First-principles data

## indium(III) sulfide, freestanding sheet
PBE+D3 results
IP: 6.9 eV

## SnSSe, freestanding sheet, two layers, turned 180°, Se over S
DFT-LDA results
remark: doubtful
IP: 6.4 eV

## tungsten disulphide, freestanding sheet, two layers, parallel, S over S
PBE+D3(BJ) results
IP: 5.5 eV

## GeBrI, freestanding sheet
DFT-LDA results
remark: doubtful
IP: 6.7 eV

## BiSbSeTe2, freestanding sheet
DFT-LDA results
remark: doubtful
IP: 5.8 eV

## SnZnSe2, freestanding sheet, two layers, parallel, Se over Se
PBE+D3 results
remark: doubtful
IP: 6.2 eV

## ordered In0.5Ga0.5Se0.5Te0.5, freestanding sheet, two layers, turned 180°, Se over a hollow
r2SCAN+rVV10 results
remark: doubtful
IP: 5.0 eV

## WSSe, freestanding sheet, two layers, parallel, S over W
DFT (PBE) results
remark: doubtful
IP: 4.3 eV

## indium monosulfide, freestanding sheet, two layers, turned 180°, S over S
r2SCAN+rVV10 results
IP: 6.5 eV

## GeSb2Se4, sheet
rev-vdW-DF2 results
remark: doubtful
IP: 5.0 eV

## ZrAsBr, freestanding sheet, two layers, turned 180°, As over Br
DFT-LDA results
remark: doubtful
IP: 5.0 eV

## WSeTe, sheet, two layers, parallel, Se over W
PBE+D3(BJ) results
remark: doubtful
IP: 4.1 eV

## ZrSeTe, sheet, two layers, parallel, Te over Se
DFT (r2SCAN) results
remark: doubtful: the smearing may have much effect on the result
IP: 5.6 eV

## PbSe, sheet, two layers, parallel, Pb over a hollow
rev-vdW-DF2 results
remark: doubtful
IP: 6.1 eV

## WSTe, sheet, two layers, parallel, S over W
r2SCAN+rVV10 results
remark: doubtful
IP: 3.3 eV

## germanium carbide, freestanding sheet, two layers, parallel, C over Ge
DFT-LDA results
remark: doubtful
IP: 4.8 eV

## lead(II) bromide, freestanding sheet
optB88-vdW results
IP: 7.2 eV

## indium monoselenide, freestanding sheet, two layers, turned 180°, Se over Se
DFT (r2SCAN) results
IP: 6.0 eV

## cadmium(II) chloride, freestanding sheet, two layers, turned 180°, Cl over Cd
DFT (r2SCAN) results
IP: 8.3 eV

## GaTe, sheet, two layers, turned 180°, Te over Ga
PBE0@PBE results
IP: 5.5 eV

## MoSe2, sheet, two layers, parallel, Se over a hollow
HSE06@PBE results
remark: doubtful
IP: 5.3 eV

## BiSbTe3, freestanding sheet, two layers, turned 180°, Te over Te
DFT-LDA results
IP: 5.2 eV

## ordered In0.5Ga0.5Se, freestanding sheet, two layers, turned 180°, Se over a hollow
PBE+D3(BJ)+SOC results
remark: doubtful
IP: 5.3 eV

## gallium(II) selenide, freestanding sheet
PBE+D3(BJ) results
IP: 5.8 eV